First-principles data

Q: What does DFT-HSE06 give for a (111) slab of Sc2Ir6B (Fm-3m, no. 225) (9.2 Å thick)?
A: The density of electronic states g(E) within roughly 0.2 eV on either side of the Fermi level is 0.662 states/eV per atom.